{"compound": "B-Ta2O5", "space_group": "C2/c", "system": "interstitial Ar", "method": "r2SCAN", "shortest Ar–O bond length, q = 0 [angstrom]": 2.33}